Calculated properties

binary-encounter-Bethe (BEB) theory on G0W0 levels//ωB97X-D3(BJ) predicts that gaseous In(vinyl)3 (name: trivinylindium) (remark: not checked against measurements) has a total electron-impact ionization cross section at 70 eV of 20.5 Å², a total electron-impact ionization cross section at 100 eV of 19.9 Å², a total electron-impact ionization cross section at 200 eV of 15.8 Å², a total electron-impact ionization cross section at 500 eV of 9.35 Å² and a total electron-impact ionization cross section at 1000 eV of 5.70 Å².

binary-encounter-Bethe (BEB) theory on Hartree-Fock orbitals with an ωB97M-V threshold gives gaseous TiClI (name: chloroiodotitanium) (remark: not checked against measurements) a total electron-impact ionization cross section at 70 eV of 11.9 Å² and a total electron-impact ionization cross section at 100 eV of 11.1 Å².

binary-encounter-Bethe (BEB) theory on G0W0 levels//ωB97X-D3(BJ) gives gaseous BiH (name: bismuth monohydride) (remark: not checked against measurements) a total electron-impact ionization cross section at 70 eV of 5.67 Å², a total electron-impact ionization cross section at 100 eV of 5.02 Å², a total electron-impact ionization cross section at 200 eV of 3.49 Å², a total electron-impact ionization cross section at 500 eV of 1.85 Å² and a total electron-impact ionization cross section at 1000 eV of 1.08 Å².

binary-encounter-Bethe (BEB) theory on G0W0 levels//ωB97X-D3(BJ) predicts that gaseous As(tBu)Cl2 (name: (tert-butyl)dichloroarsine) (remark: not checked against measurements) has a total electron-impact ionization cross section at 70 eV of 22.4 Å², a total electron-impact ionization cross section at 100 eV of 21.4 Å², a total electron-impact ionization cross section at 200 eV of 16.5 Å², a total electron-impact ionization cross section at 500 eV of 9.42 Å² and a total electron-impact ionization cross section at 1000 eV of 5.64 Å².

binary-encounter-Bethe (BEB) theory on G0W0 levels//ωB97X-D3(BJ) predicts that gaseous ZnMe(SMe) (name: (methanethiolato)(methyl)zinc) (remark: not checked against measurements) has a total electron-impact ionization cross section at 70 eV of 13.6 Å², a total electron-impact ionization cross section at 100 eV of 13.2 Å², a total electron-impact ionization cross section at 200 eV of 10.6 Å², a total electron-impact ionization cross section at 500 eV of 6.48 Å² and a total electron-impact ionization cross section at 1000 eV of 4.04 Å².

binary-encounter-Bethe (BEB) theory on G0W0 levels//ωB97X-D3(BJ) gives gaseous GaHF (name: fluorohydridogallium) (remark: not checked against measurements) a total electron-impact ionization cross section at 70 eV of 4.71 Å², a total electron-impact ionization cross section at 100 eV of 4.81 Å², a total electron-impact ionization cross section at 200 eV of 4.26 Å², a total electron-impact ionization cross section at 500 eV of 2.86 Å² and a total electron-impact ionization cross section at 1000 eV of 1.87 Å².

binary-encounter-Bethe (BEB) theory on G0W0 levels//ωB97X-D3(BJ) gives gaseous Pt(OH)2 (name: dihydroxoplatinum) (remark: not checked against measurements; a ground state's spin is unsure) a total electron-impact ionization cross section at 70 eV of 10.7 Å², a total electron-impact ionization cross section at 100 eV of 10.7 Å², a total electron-impact ionization cross section at 200 eV of 8.97 Å², a total electron-impact ionization cross section at 500 eV of 5.51 Å² and a total electron-impact ionization cross section at 1000 eV of 3.40 Å².

binary-encounter-Bethe (BEB) theory on G0W0 levels//ωB97X-D3(BJ) gives gaseous WCl3Br (name: bromotrichlorotungsten) (remark: not checked against measurements) a total electron-impact ionization cross section at 70 eV of 19.5 Å², a total electron-impact ionization cross section at 100 eV of 18.5 Å², a total electron-impact ionization cross section at 200 eV of 14.2 Å², a total electron-impact ionization cross section at 500 eV of 8.12 Å² and a total electron-impact ionization cross section at 1000 eV of 4.86 Å².

binary-encounter-Bethe (BEB) theory on G0W0 levels//ωB97X-D3(BJ) predicts that gaseous SiPhCl2 (name: dichloro(phenyl)silicon) (remark: not checked against measurements) has a total electron-impact ionization cross section at 70 eV of 23.7 Å², a total electron-impact ionization cross section at 100 eV of 22.7 Å², a total electron-impact ionization cross section at 200 eV of 17.6 Å², a total electron-impact ionization cross section at 500 eV of 10.1 Å² and a total electron-impact ionization cross section at 1000 eV of 6.06 Å².